DFT results

DFT-r2SCAN run on a-InGaZnO4 obtained at a quenching rate of 3 K ps⁻¹, O atom (bonded to 2 In, 1 Ga and 1 Zn; 3.42 Å from the defect) at an O vacancy (charge 0; the missing O was bonded to 1 Ga and 2 Zn; nearest metals Ga at 1.4 Å, Zn at 1.8 Å, Zn at 1.9 Å, Ga at 2.9 Å and Ga at 3.0 Å) (remark: such values missed their lab check; a learned potential made the glass) finished: ¹⁷O quadrupolar coupling constant C_Q = 1.60 MHz, asymmetry ηQ of the quadrupole coupling tensor = 0.54